First-principles data

| formula | space group | theory | remark | result |
|---|---|---|---|---|
| Cr4Mn2Ga3C3 | C2/c | r²SCAN | - | maximum sphere-projected spin moment 2.71 μ_B; energy change from the most favourable altermagnetic order to the most favourable competing order -59 meV per magnetic atom |
| C15H22AlNO | P-1 | r²SCAN+rVV10 | - | effective mass of electrons 2.50 m_0 |
| Hf2BSe | R-3m | r²SCAN | - | second-order elastic constant C11 283 GPa; second-order elastic constant C12 67.1 GPa; second-order elastic constant C13 75.5 GPa; second-order elastic constant C33 265 GPa; second-order elastic constant C44 105 GPa; second-order elastic constant C14 22.1 GPa |
| MgICl | C2/m | r²SCAN+rVV10 | - | per-atom electron population of the occupied I(5p) states 5.6; occupied I 5p band center relative to the valence band maximum -1.55 eV; per-atom electron population of the occupied Cl(3p) states 5.7; occupied Cl 3p band center relative to the valence band maximum -3.33 eV |
| C6H5ClIN | P2_12_12_1 | r²SCAN+rVV10 | - | heat of formation -0.03 eV per atom |
| SrRuIrSi2 | I-4m2 | r²SCAN | - | absorptive part of the interband relative permittivity at 0.5 eV 22; absorptive part of the interband relative permittivity at 0.75 eV 12; absorptive part of the interband relative permittivity at 1 eV 9.6; absorptive part of the interband relative permittivity at 1.25 eV 15; absorptive part of the interband relative permittivity at 1.5 eV 17; absorptive part of the interband relative permittivity at 2 eV 14 |
| C14 Laves phase DyMg2 | P6_3/mmc | r²SCAN | - | Fermi-level density of states 0.93 per eV per atom |
| LuPuO4 | P4/mmm | r²SCAN shifted to the HSE06 gap | - | calculated E_onset − Eg 0.48 eV; direct absorption edge (α = 10 μm⁻¹) 2.13 eV; direct optical absorption coefficient α at λ = 589 nm 8.0 per μm; photovoltaic efficiency limit of a 0.5 μm film from direct optical transitions 19.4 % |
| La3Co7C2 | R-3m | r²SCAN | - | N_5d(EF) of La in states/(eV·La atom) 0.29; N_4f(EF) of La in states/(eV·La atom) 0.039; N_3d(EF) of Co in states/(eV·Co atom) 0.36; N_2p(EF) of C in states/(eV·C atom) 0.068 |
| KSc(SO4)2 | C2/m | r²SCAN | - | effective mass of holes in the b direction 2.1 m_0; hole mass mh at 17 degrees from [10−1] 3.5 m_0 |
| Pt9CuSb2 | P4/mmm | r²SCAN | - | Vzz(Cu) 1.81 ×10²¹ V/m²; copper electric field gradient (EFG) asymmetry parameter 0.00; Cu quadrupolar coupling magnitude 9.62 MHz; highest nuclear quadrupole resonance frequency of copper 4.81 MHz; Vzz(Sb) 0.80 ×10²¹ V/m²; antimony electric field gradient (EFG) asymmetry parameter 0.00 |
| EuSi(PO4)2 | C2/m | r²SCAN shifted to the HSE06 gap | - | n(589 nm) at 3° from the a axis 1.65; refractive index for 589 nm light polarised parallel to the b-axis 1.65; 589 nm index of refraction with vibration direction nearly normal to (001) 1.67 |
| Tc2Al | I4/mmm | r²SCAN | - | per-atom electron population of the occupied Tc(4d) states 6.2; technetium 4d band centre (filled states only, Fermi level at zero) -2.84 eV; per-atom electron population of the occupied Al(3p) states 2.2; aluminum 3p band centre (filled states only, Fermi level at zero) -3.89 eV |
| CoNi3Cu | R3m | r²SCAN | metallic, and in good metals electrons carry most of the heat | B/G ratio 2.25; longitudinal speed of sound 6.01 km s⁻¹; shear wave velocity 3.17 km s⁻¹; Debye-averaged speed of sound 3.55 km s⁻¹; Debye temp. 479 K; glass limit of κ_lat 1.4 W/m·K |
| CsTlOsCl6 | C2 | r²SCAN+rVV10 shifted to the HSE06 gap | - | direct absorption edge (α = 10 μm⁻¹) 1.91 eV; photovoltaic efficiency limit of a 0.5 μm film from direct optical transitions 22.1 % |
| C26H22O10 | P-1 | r²SCAN+rVV10 | - | mean Bader charge on carbon atoms 0.32 e; mean Bader charge on hydrogen atoms 0.18 e; mean Bader charge on oxygen atoms -1.23 e |